Simulation summary

bare anatase TiO2(101), reaction Ti* + SnCl4(g) → [1 Sn in Ti's place]* + TiCl4(g) at a top Ti atom (originally bonded to 5 O), 1.55 nm² cell by ωB97M-V//r2SCAN+rVV10 (remark: not checked against measurements) -> ΔE_rxn of the conversion 1.82 eV
amorphous In-Ga-Zn oxide (In:Ga:Zn = 3:2:1), O atom (neighbours Ga at 1.82 Å (which has 4 O), Ga at 1.89 Å (4 O), In at 2.08 Å (5 O); 3.35 Å from the defect) at an O vacancy holding one H (charge +1; as H on metal; the missing O was bonded to 1 In and 2 Ga; nearest metals Ga at 1.7 Å, Ga at 2.1 Å, In at 2.5 Å, Ga at 3.0 Å and Zn at 3.6 Å) by r²SCAN (remark: not checked against measurements; a learned potential made the glass; without the cell's charged background, about 0.2 eV higher per unit of positive charge; with the core hole its sign may differ) -> initial-state O 1s core-level binding energy shift relative to the O average in the defect-free film -0.09 eV, initial-state ΔBE(O 1s) vs. the same atom without the defect -0.35 eV
amorphous In-Ga-Zn oxide (In:Ga:Zn = 2:3:1), O atom (of a hydroxyl; neighbours Ga at 1.94 Å (which has 5 O), Zn at 2.04 Å (6 O); H at 0.981 Å; 0.98 Å from the defect) at interstitial H (charge -1; as a hydroxyl; nearest metals Ga at 2.4 Å, Zn at 2.6 Å, In at 2.8 Å, Ga at 3.0 Å and Ga at 3.1 Å) by r2SCAN ΔSCF (remark: a learned potential made the glass; metals trap two of the electrons, and in HSE06 such forms are almost never as stable as charge +1; includes a lasting rearrangement of the glass; without the cell's charged background, about 0.2 eV higher per unit of positive charge) -> O 1s core-level binding energy shift relative to the O average in the defect-free film 0.68 eV
gaseous Ru(OH)4, name: tetrahydroxoruthenium by binary-encounter-Bethe (BEB) theory on G0W0 levels//ωB97X-D3(BJ) (remark: not checked against measurements) -> electron-impact TICS at 10 eV 0.0816 Å², electron-impact TICS at 12 eV 0.465 Å², electron-impact TICS at 15 eV 1.81 Å², electron-impact TICS at 20 eV 4.61 Å², electron-impact TICS at 30 eV 8.70 Å², electron-impact TICS at 50 eV 12.5 Å²